Calculations on an O vacancy with added H near the interface of amorphous ZrO2 on amorphous Al2O3 (5.2 Å into the amorphous Al2O3 from interface 1) with HSE06 hybrid DFT (remark: one site in one model; shallow levels aren't counted; the passivant doesn't stay bonded at the defect; a nearby site is lower; a lower state of another sort isn't counted; includes a wider rearrangement of the stack; its depth differs with its charge) yield a stable charge with the Fermi level at the VBM of amorphous ZrO2 of 3 e and a stable charge with the Fermi level at the CBM of amorphous ZrO2 of -1 e.